low-density amorphous InGaZnO4 (5.53 g/cm³), O atom (bonded to 1 In, 1 Ga and 2 Zn; 2.92 Å from the defect) at an O vacancy holding one H (charge -1; as H on metal; the missing O was bonded to 3 In and 1 Zn; nearest metals In at 1.7 Å, Zn at 2.0 Å, In at 2.5 Å, In at 2.7 Å and In at 2.8 Å); r2SCAN (remark: not checked against measurements; a learned potential made the glass; it may ionize in a larger cell; metals trap two of the electrons, and in HSE06 such forms are almost never as stable as charge +1; without the cell's charged background, about 0.2 eV higher per unit of positive charge; with the core hole its sign may differ); initial-state O 1s binding energy relative to the average for oxygen in the defect-free film 0.04 eV; initial-state O 1s core-level binding energy shift relative to the same atom in the defect-free structure 0.03 eV